Formula & Space group & Case & Functional & EA [eV] \\
\hline
MoCaO$_3$(100) surface & P2$_1$/c & terminated by O over Mo and O, from the bulk band edges & HSE & 2.85 \\
Al$_2$CaGe$_2$O$_8$(10$\bar{1}$1) surface & P$\bar{3}$ & terminated by O over Al, from the bulk band edges & r²SCAN & 3.60 \\
BiHSe$_2$O$_6$(010) surface & Cmc2$_1$ & terminated by O over H, from the bulk band edges & r²SCAN+rVV10 & 2.96 \\
NiCaSi$_2$O$_6$ clinopyroxene(010) surface & - & terminated by half a plane of O over Ca, from the bulk band edges & r²SCAN+U & 2.42 \\
antifluorite Mg$_2$Ge(331) surface & - & terminated by Mg over Ge, from the bulk band edges & HSE & 3.35 \\
AgGeTaO5 & C2/c & (001) surface, ending in half a plane of AgGeO over O, from the bulk band edges & r²SCAN & 4.51 \\
C$_4$H$_6$ClCuN$_{10}$(100) surface & P2/c & terminated by H over N, from the bulk band edges & HSE & 4.50 \\
Pd$_2$P$_2$O$_7$(001) surface & C2/c & terminated by half a plane of Pd over 2 O, from the bulk band edges & HSE & 5.38 \\
Mn$_5$Ba$_6$O$_{16}$(010) surface & Cmce & terminated by BaO (out of BaMnO) over MnO, 2 O, BaO, Mn (out of BaMnO) and BaO, from the bulk band edges & r²SCAN+U & 1.44 \\
KCu$_2$S$_2$O$_{10}$H$_2$(001) surface & C2/m & terminated by half a plane of KO$_2$ over S, from the bulk band edges & r²SCAN & 5.97 \\
La4Bi2S9 & Pnma & (201) surface, ending in LaS over S and La, from the bulk band edges & HSE & 4.34 \\
ZrSr$_6$O$_8$(210) surface & Fm$\bar{3}$m & terminated by ZrO$_2$ (out of Sr$_2$ZrO$_2$) over O, from the bulk band edges & HSE & 0.40 \\